ordered Sc0.5In0.5N (space group P4/mmm) was studied in PBE, where its electron effective mass equals 0.10 m₀. Within MACE-MPA-0 (machine-learned potential), TaTiC2 (space group P4/mmm) is found to have an atomic volume of 10.7 A^3/atom.